DFT results

DFT-r2SCAN predicts that CoBe2H5 [I4] has a net spin moment of 0.00 μ_B/atom.

r2SCAN+U+rVV10 gives cubic Cs2MoCl6 [Fm-3m] (remark: the magnetic order is undecided) a net spin moment of 0.22 μ_B/atom.

r2SCAN+U+rVV10 gives BiNi2TiO6 [C2/m] a net spin moment of 0.06 μ_B/atom.

DFT-PBEsol predicts that tetragonal Co2PdZn2 [I4/mmm] has a net spin moment of 0.00 μ_B/atom.